Sc6NiGa3 (P21/m) by r2SCAN => states at the Fermi level per eV per atom of its element (Sc 3d) 0.86, states at the Fermi level per eV per atom of its element (Ni 3d) 0.27, states at the Fermi level per eV per atom of its element (Ga 4s) 0.018, states at the Fermi level per eV per atom of its element (Ga 4p) 0.26
tetragonal Ga₃AuPt₄Y₂ (P-4m2, No. 115) by r2SCAN => states at the Fermi level per eV per atom of its element (Y 4d) 0.57, states at the Fermi level per eV per atom of its element (Pt 5d) 0.18, states at the Fermi level per eV per atom of its element (Au 5d) 0.094, states at the Fermi level per eV per atom of its element (Ga 4s) 0.059, states at the Fermi level per eV per atom of its element (Ga 4p) 0.36
Mo4Rh5Zn (P4/mmm) by r2SCAN => states at the Fermi level per eV per atom of its element (Mo 4d) 0.62, states at the Fermi level per eV per atom of its element (Rh 4d) 0.37, states at the Fermi level per eV per atom of its element (Zn 3d) 0.014
monoclinic Au₂CeGe₂ (C2/m, No. 12) by r2SCAN => states at the Fermi level per eV per atom of its element (Ce 5d) 0.37, states at the Fermi level per eV per atom of its element (Ce 4f) 0.49, states at the Fermi level per eV per atom of its element (Au 5d) 0.083, states at the Fermi level per eV per atom of its element (Ge 4s) 0.031, states at the Fermi level per eV per atom of its element (Ge 4p) 0.26
triclinic AgPdLa₃ (P-1, No. 2) by r2SCAN => states at the Fermi level per eV per atom of its element (La 5d) 1.04, states at the Fermi level per eV per atom of its element (La 4f) 0.10, states at the Fermi level per eV per atom of its element (Pd 4d) 0.12, states at the Fermi level per eV per atom of its element (Ag 4d) 0.059
rhombohedral Cu₉YLa₂ (R-3m, No. 166) by r2SCAN => states at the Fermi level per eV per atom of its element (La 5d) 1.19, states at the Fermi level per eV per atom of its element (La 4f) 0.16, states at the Fermi level per eV per atom of its element (Y 4d) 1.28, states at the Fermi level per eV per atom of its element (Cu 3d) 0.12
monoclinic ZnIrNi (C2/m, No. 12) by r2SCAN => states at the Fermi level per eV per atom of its element (Ni 3d) 0.80, states at the Fermi level per eV per atom of its element (Ir 5d) 0.70, states at the Fermi level per eV per atom of its element (Zn 3d) 0.015
rhombohedral Ir₃TaLa₂ (R-3m, No. 166) by r2SCAN => states at the Fermi level per eV per atom of its element (La 5d) 0.40, states at the Fermi level per eV per atom of its element (La 4f) 0.082, states at the Fermi level per eV per atom of its element (Ta 5d) 0.93, states at the Fermi level per eV per atom of its element (Ir 5d) 0.28
Ti10ZnSb5 (I422) by r2SCAN => states at the Fermi level per eV per atom of its element (Ti 3d) 1.18, states at the Fermi level per eV per atom of its element (Zn 3d) 0.022, states at the Fermi level per eV per atom of its element (Sb 5s) 0.009, states at the Fermi level per eV per atom of its element (Sb 5p) 0.063
orthorhombic Al₂Au₅Ca (Immm, No. 71) by r2SCAN => states at the Fermi level per eV per atom of its element (Ca 3d) 0.31, states at the Fermi level per eV per atom of its element (Au 5d) 0.075, states at the Fermi level per eV per atom of its element (Al 3p) 0.40
orthorhombic Ga₂ZnPtCa (Imm2, No. 44) by r2SCAN => states at the Fermi level per eV per atom of its element (Ca 3d) 0.40, states at the Fermi level per eV per atom of its element (Pt 5d) 0.28, states at the Fermi level per eV per atom of its element (Zn 3d) 0.015, states at the Fermi level per eV per atom of its element (Ga 4s) 0.053, states at the Fermi level per eV per atom of its element (Ga 4p) 0.51
tetragonal Pt₂LaSr (P4/mmm, No. 123) by r2SCAN => states at the Fermi level per eV per atom of its element (Sr 4d) 0.31, states at the Fermi level per eV per atom of its element (La 5d) 0.58, states at the Fermi level per eV per atom of its element (La 4f) 0.048, states at the Fermi level per eV per atom of its element (Pt 5d) 0.13
orthorhombic Nb₃B₄ (Immm, No. 71) by r2SCAN => states at the Fermi level per eV per atom of its element (Nb 4d) 0.54, states at the Fermi level per eV per atom of its element (B 2p) 0.067
tetragonal PdRh₄Fe₅ (P4/mmm, No. 123) by r2SCAN => states at the Fermi level per eV per atom of its element (Fe 3d) 1.35, states at the Fermi level per eV per atom of its element (Rh 4d) 0.27, states at the Fermi level per eV per atom of its element (Pd 4d) 0.35
orthorhombic NiScY₂ (Pnma, No. 62) by r2SCAN => states at the Fermi level per eV per atom of its element (Y 4d) 1.00, states at the Fermi level per eV per atom of its element (Sc 3d) 1.18, states at the Fermi level per eV per atom of its element (Ni 3d) 0.38
tetragonal Ga₄Au₃Ca₂Ge (P-4m2, No. 115) by r2SCAN => states at the Fermi level per eV per atom of its element (Ca 3d) 0.33, states at the Fermi level per eV per atom of its element (Au 5d) 0.093, states at the Fermi level per eV per atom of its element (Ga 4s) 0.057, states at the Fermi level per eV per atom of its element (Ga 4p) 0.42, states at the Fermi level per eV per atom of its element (Ge 4s) 0.073, states at the Fermi level per eV per atom of its element (Ge 4p) 0.25
hexagonal TaHfCAs (P-6m2, No. 187) by r2SCAN => states at the Fermi level per eV per atom of its element (Hf 5d) 0.18, states at the Fermi level per eV per atom of its element (Ta 5d) 0.34, states at the Fermi level per eV per atom of its element (C 2p) 0.029, states at the Fermi level per eV per atom of its element (As 4s) 0.007, states at the Fermi level per eV per atom of its element (As 4p) 0.037
tetragonal RuNiSr₂O₆ (I4/m, No. 87) by r2SCAN+U => states at the Fermi level per eV per atom of its element (Sr 4d) 0.073, states at the Fermi level per eV per atom of its element (Ni 3d) 0.087, states at the Fermi level per eV per atom of its element (Ru 4d) 1.77, states at the Fermi level per eV per atom of its element (O 2p) 0.45
hexagonal FeHf₆Si₂ (P-62m, No. 189) by r2SCAN => states at the Fermi level per eV per atom of its element (Hf 5d) 0.83, states at the Fermi level per eV per atom of its element (Fe 3d) 0.89, states at the Fermi level per eV per atom of its element (Si 3p) 0.17
V2Rh3Ir3 (Pmmm) by r2SCAN => states at the Fermi level per eV per atom of its element (V 3d) 0.52, states at the Fermi level per eV per atom of its element (Rh 4d) 0.37, states at the Fermi level per eV per atom of its element (Ir 5d) 0.38
tetragonal ScGeSe (P4/nmm, No. 129) by r2SCAN => states at the Fermi level per eV per atom of its element (Sc 3d) 0.44, states at the Fermi level per eV per atom of its element (Ge 4s) 0.038, states at the Fermi level per eV per atom of its element (Ge 4p) 0.42, states at the Fermi level per eV per atom of its element (Se 4p) 0.12
tetragonal Mn₄ZrP₂ (P4₂/mnm, No. 136) by r2SCAN => states at the Fermi level per eV per atom of its element (Zr 4d) 0.54, states at the Fermi level per eV per atom of its element (Mn 3d) 0.90, states at the Fermi level per eV per atom of its element (P 3p) 0.081
tetragonal ZnCu₅Mg₄ (P4/mmm, No. 123) by r2SCAN => states at the Fermi level per eV per atom of its element (Cu 3d) 0.056, states at the Fermi level per eV per atom of its element (Zn 3d) 0.006
cubic Cu₄RhCa (F-43m, No. 216) by r2SCAN => states at the Fermi level per eV per atom of its element (Ca 3d) 0.21, states at the Fermi level per eV per atom of its element (Rh 4d) 1.05, states at the Fermi level per eV per atom of its element (Cu 3d) 0.078
cubic Co₄CrHf (F-43m, No. 216) by r2SCAN => states at the Fermi level per eV per atom of its element (Hf 5d) 0.77, states at the Fermi level per eV per atom of its element (Cr 3d) 0.59, states at the Fermi level per eV per atom of its element (Co 3d) 1.37
cubic Al₃Nb₃C (Fd-3m, No. 227) by r2SCAN => states at the Fermi level per eV per atom of its element (Nb 4d) 0.70, states at the Fermi level per eV per atom of its element (Al 3p) 0.10, states at the Fermi level per eV per atom of its element (C 2p) 0.13
shandite Rh3Sn2S2 (R-3m) by r2SCAN => states at the Fermi level per eV per atom of its element (Rh 4d) 0.74, states at the Fermi level per eV per atom of its element (Sn 5s) 0.18, states at the Fermi level per eV per atom of its element (Sn 5p) 0.21, states at the Fermi level per eV per atom of its element (S 3p) 0.31
Ti5Sn4 (P63/mcm) by r2SCAN => states at the Fermi level per eV per atom of its element (Ti 3d) 0.73, states at the Fermi level per eV per atom of its element (Sn 5s) 0.008, states at the Fermi level per eV per atom of its element (Sn 5p) 0.098
SrPt2GaGe (P4/nmm) by r2SCAN => states at the Fermi level per eV per atom of its element (Sr 4d) 0.48, states at the Fermi level per eV per atom of its element (Pt 5d) 0.37, states at the Fermi level per eV per atom of its element (Ga 4s) 0.050, states at the Fermi level per eV per atom of its element (Ga 4p) 0.63, states at the Fermi level per eV per atom of its element (Ge 4s) 0.075, states at the Fermi level per eV per atom of its element (Ge 4p) 0.47
trigonal Cm₂SiI₂ (P-3m1, No. 164) by r2SCAN+rVV10 => states at the Fermi level per eV per atom of its element (Cm 6d) 0.16, states at the Fermi level per eV per atom of its element (Cm 5f) 0.010, states at the Fermi level per eV per atom of its element (Si 3p) 0.15, states at the Fermi level per eV per atom of its element (I 5p) 0.040
MgAu5 (C2/m) by r2SCAN => states at the Fermi level per eV per atom of its element (Au 5d) 0.079
LaMgAg2Au4 (R-3m) by r2SCAN => states at the Fermi level per eV per atom of its element (La 5d) 0.80, states at the Fermi level per eV per atom of its element (La 4f) 0.12, states at the Fermi level per eV per atom of its element (Ag 4d) 0.046, states at the Fermi level per eV per atom of its element (Au 5d) 0.058